crystal; symmetry; system; theory; remark; result
Al–O bond cleavage in the Al silicate cluster model [Al(OH)₃-OSi(OH)₃]⁻ by OH⁻ in aqueous solution; -; microsolvated by 3 additional H2O, c(etchant) = 1 mol/L, bond hydrolysis; r2SCAN-D4/SMD//B3LYP-D4; "this method missed its lab check; continuum solvation is poor at so high a charge; the metal has fewer neighbors than in many solids, so may react far more easily than its film; the metal may hold too few waters; ωB97M-V's barriers on metals are below measured ones; forms with a further bridge, which can be much lower, were left out"; "Gibbs energy barrier at 25 °C (largest rise from the reactants or any minimum reached first) 41.9 kJ/mol; log10 of the Eyring rate per bond in s⁻¹ (25 °C, 1 mol/L of etchant) 5.5"
gas-phase dissociative ionization e⁻ + ZrCp(NH2)3 → Zr(NH2)3⁺ + Cp + 2 e⁻; -; -; B2GP-PLYP-D3(BJ)//ωB97X-D3(BJ); not checked against measurements; thermochemical threshold energy at 0 K 10.02 eV
F⁻-induced scission of the In–O bond of In(OH)₂(H₂O)-OSi(OH)₃ (a model cluster for In silicate) in water; -; alternative path (not the lowest found) with the incoming ligand adding to the metal first, 3 extra explicit waters, 1 M etchant; PBE0-D3(BJ)/SMD//B3LYP-D4; "this method missed its lab check; the metal has fewer neighbors than in many solids, so may react far more easily than its film; the metal may hold too few waters; ωB97M-V's barriers on metals are below measured ones; forms with a further bridge, which can be much lower, were left out"; Gibbs energy barrier at 25 °C (largest rise from the reactants or any minimum reached first) 32.7 kJ/mol
amorphous SiO₂ surface bearing 4.1 OH groups per nm²; -; "reaction O-H* + MoO2Cl2 → O-MoO2Cl* + HCl at a full inhibitor layer of (3-aminopropyl)triethoxysilane (bound by APTES + H* → SiC7H18NO2* + C2H6O; 1.4 per nm²), in-plane cell area 1.45 nm²"; optB88-vdW//r2SCAN+rVV10; "not checked against measurements; one patch of a glass that a learned potential made; the slab has a lower form"; reaction energy (from the separated reactants to the adsorbed products) 0.02 eV
the gas-phase dissociation PO(OMe)⁺ → PO⁺ + OCH3; -; -; ωB97M-V//ωB97X-D3(BJ); not checked against measurements; dissociation energy at 0 K 2.10 eV
Cu₂CaSr₂TlO₇; P4/mmm; r2SCAN-optimized geometry; r2SCAN + Boltzmann transport with a constant mean free path; "this method missed its lab check; a component's sign depends on the scattering that is assumed; so anisotropic that a polycrystal's value can lie far from the mean"; "ordinary weak-field Hall coefficient at 295 K (negative if electron-like) (field along a) -12.0 ×10⁻¹⁰ m³/C; ordinary weak-field Hall coefficient at 295 K (negative if electron-like) (field along c) -0.672 ×10⁻¹⁰ m³/C; ordinary weak-field Hall coefficient at 295 K (negative if electron-like) (averaged over directions) -8.24 ×10⁻¹⁰ m³/C"
bare Ru(0001) versus amorphous SiO2 with 4.1 OH per nm²; -; "initial uptake of RuO4 after the inhibitor acetylacetone (enol) (100 Pa; a full layer wherever it stays), precursor at 10 Pa"; transition-state theory on optB88-vdW//r2SCAN+rVV10 (no better than guessing on published processes); "r2SCAN+rVV10 missed its lab check on sticking probabilities; first steps on ideal surfaces, not a film's selectivity; one patch of a glass that a learned potential made; the limits are for a further step that takes 1 s or no time; the slab has a lower form; this approach missed its lab check on selectivity; uptake on Ru(0001) may be too high"; "lower limit of log10 of the uptake rate on Ru(0001) over that on SiO2 (150 °C) 10.1; lower limit of log10 of the uptake rate on Ru(0001) over that on SiO2 (250 °C) 9.0; lower limit of log10 of the uptake rate on Ru(0001) over that on SiO2 (350 °C) 8.2; upper limit of log10 of the uptake rate on Ru(0001) over that on SiO2 (150 °C) 22.2; upper limit of log10 of the uptake rate on Ru(0001) over that on SiO2 (250 °C) 21.1; upper limit of log10 of the uptake rate on Ru(0001) over that on SiO2 (350 °C) 20.3"
the aqueous cleavage of the Nb-N bond of NbO(OH)2-NHNbO(OH)2 (a cluster model of the oxidised surface of a nitride of Nb) by F⁻; -; 3 further explicit waters, etchant at 1 mol/L, a path on which the metal first binds the new group; r2SCAN-D4/SMD//B3LYP-D4; "this method missed its lab check; the vibrations don't confirm a saddle; includes the metal's uptake of water; the metal may hold too few waters; forms with a further bridge, which can be much lower, were left out"; Gibbs energy of the second transition state relative to the separated reactants (Nb-N breaks, 25 °C) -55.1 kJ/mol